First-principles data

* Al₀.₂₅Ga₀.₇₅N grown pseudomorphically on GaN(0001), N atom (bonded to 1 Al at 1.91 Å and 3 Ga at 1.94 to 1.96 Å; 3.2 Å from the defect's centre; 4.1 Å into the Al0.25Ga0.75N from the interface at the N face (000-1) of GaN) at an N vacancy (charge +1; 4.1 Å into the Al0.25Ga0.75N from the interface at the N face (000-1) of GaN) in a stack: HSE06 (remark: one small model of the interface; the alloy is an ordered stand-in) intrinsic-atomic-orbital (IAO) charge of N (ground state) -0.90 e
* amorphous Al₂O₃ on an amorphous InGaZnO₄ substrate, added N atom (bonded to 1 N at 1.56 Å, 2 Al at 1.90 to 2.02 Å and 1 Zn at 2.15 Å; 1.1 Å into the amorphous Al2O3 from the interface) at an O vacancy with 2 N in place of 2 O beside it (charge +2; 0.6 Å into the amorphous Al2O3 from the interface) in a stack: HSE06 (remark: one small model of the interface; includes a wider rearrangement of the stack; an unsure alignment; atoms move off their sites) intrinsic-atomic-orbital (IAO) charge of N (ground state) -0.83 e